Simulation summary

1. Al-terminated NiAl(100) surface with one Al atom at 2.9 Å depth replaced by Ge: BEEF-vdW on rescaled rev-vdW-DF2 geometries (remark: the same calculation in rev-vdW-DF2 missed its lab check on pure metals) solute segregation energy (zero at the corresponding site 5.7 Å deep, negative where this site is more stable) 0.05 eV